Computed values

Within r²SCAN with HSE06 band edges, crystalline NbVN2 in contact with ZrO2, interfacial oxygen 7 nm⁻² (remark: a learned potential made the glass; doubtful) is found to have an EF − Ev at the interface of 2.781 eV.